Co2RuW (P4/mmm, No. 123); optB88-vdW; formation energy per atom -0.1 eV per atom
ordered Mg0.25Zn0.75Se (R3m, No. 160); DFT-PBEsol; V/N 23 A^3/atom
Sn6SiO8 (F-43m), +1.12% shear strain between [110] and [001]; DFT-HSE06; theoretical minimum vertical band gap 2.679 eV
Zn2CaSrTe2O10 (C2, No. 5); DFT-HSE06; V/N 13 A^3/atom
CdSrAsI (R-3m, No. 166), -2% biaxial strain in the (0001) plane; r²SCAN+D3(BJ); E_strained − E_unstrained 6.354 meV atom⁻¹; mean biaxial stress (tension positive) -1.630 GPa
AgNCO (Cmcm, No. 63); optB88-vdW; theoretical minimum vertical band gap 2.245 eV
Ni10FeMn (C2/m, No. 12); r²SCAN+rVV10; mean density of states in a window of roughly ±0.4 eV centred on EF 0.731 states/eV per atom; spin polarisation in the vicinity of the Fermi level -60.34 %; maximum site-projected spin moment 3.573 Bohr magnetons
RuHfN (P4/nmm, No. 129); DFT-HSE06 (remark: without LO-TO splitting); highest phonon wavenumber at q = 0 (without LO–TO splitting) 659 cm⁻¹
FeMgO2 (P4/mmm, No. 123); MACE-MPA-0 (machine-learned potential); V/N 11 A^3/atom
Na2TiF6 (P-31m); RPA@r²SCAN; formation energy per atom -3.3 eV per atom
CuRu (Pmma, No. 51); AM05 (remark: doubtful: it includes the strain energy of another functional's geometry); formation energy per atom 0.3 eV per atom
BeZnGeSiAs4 (I-4); DFT-PBEsol; elastic stiffness coefficient c13 52.16 GPa; elastic stiffness coefficient c33 120.6 GPa; elastic stiffness coefficient c44 60.64 GPa; Poisson's ratio from the Hill-averaged bulk and shear moduli 0.236; isotropic aggregate VP 5.371 km/s; transverse acoustic velocity vT in polycrystalline form 3.157 km/s